{"compound": "the reactant complex of the gas-phase ligand exchange ScHBr2 + AlH3 → ScH2Br + AlH2Br", "system": "singlet", "method": "ωB97X-D3(BJ)", "Sc–Br distance (bond broken in the reaction) [Å]": 2.41, "Mayer bond order of the Sc–Br bond broken in the reaction": 1.12, "Al–H distance (bond broken in the reaction) [Å]": 1.72, "Mayer bond order of the Al–H bond broken in the reaction": 0.49, "r(Sc–H) for the bond made in the reaction [Å]": 1.94, "Mayer bond order of the new Sc–H bond made by the reaction": 0.47}
{"compound": "ligand-exchange pathway from ScBr3 + TiCl4 to ScBr2Cl + TiBrCl3 in the gas phase", "method": "ωB97X-D3(BJ)", "length of the reacting Sc–Br bond in the first reactant [Å]": 2.41, "Mayer bond order (MBO) of the reactive Sc–Br bond in the first reactant": 1.12, "Hirshfeld partial charge on the Sc atom of the first reactant [e]": 0.59, "Ti–Cl interatomic distance for the bond undergoing reaction in the second reactant [Å]": 2.16, "Ti–Cl Mayer bond order in the second reactant (reacting bond)": 1.20, "Hirshfeld charge of the titanium atom in the second reactant [e]": 0.42}
{"compound": "the transition state of the gas-phase protolysis ScBr3 + CH3C(O)OH → Sc(CH3C(O)O)Br2 + HBr", "system": "singlet path", "method": "ωB97X-D3(BJ)", "d(Sc–Br) of the breaking bond [Å]": 2.69, "breaking-bond Sc-Br MBO": 0.51, "d(H–O) of the breaking bond [Å]": 1.44, "breaking-bond H-O MBO": 0.17, "r_Sc–O (forming bond) [Å]": 2.08, "Mayer's bond order for the nascent scandium-oxygen bond": 0.88}